With PBEsol, we obtain for orthorhombic CdPb$_{3}$S$_{3}$Te (Pmmm) a modulus of rigidity (Hill average) of 26.26 GPa, a Hill-averaged Young's modulus of 68.06 GPa, a maximum phonon frequency at Γ (simulation cell) of 220.0 cm⁻¹, a Poisson's ratio ν$_{H}$ in the Hill approximation of 0.296, a polycrystalline longitudinal elastic wave velocity v$_{l}$ of 3.469 km s⁻¹ and a transverse sound velocity v$_{t}$ of the polycrystalline aggregate of 1.868 km s⁻¹.
With LDA+U, we obtain for trigonal O$_{8}$PbSrV$_{2}$ (P$\bar{3}$) (remark: doubtful) an electron effective mass of 4.96 m0.